| Crystal | Theory | Remark | Result |
|---|---|---|---|
| the gas-phase reaction Ta(NtBu)(NEtMe)3 + H2 → Ta(NtBu)H(NEtMe)2 + HNEtMe | ωB97M-V//PBE0-D3(BJ) | not checked against measurements | activation enthalpy at 298 K (one step, from separated reactants) 104.9 kJ/mol; Gibbs energy of activation at 298 K and 1 bar (one step, from separated reactants) 142 kJ/mol; Gibbs energy of activation at 500 K and 1 bar (one step, from separated reactants) 168 kJ/mol; Gibbs energy of activation at 700 K and 1 bar (one step, from separated reactants) 195 kJ/mol |
| gas-phase reaction CoCp(CO)2 + NH3 → Co(NH2)(CO)2 + CpH | PBE0-D3(BJ)//ωB97M-V | not checked against measurements; the products need a change of spin; the barrier from the reactants' complex may be much higher | activation enthalpy at 298 K (one step, from separated reactants) 176.8 kJ/mol |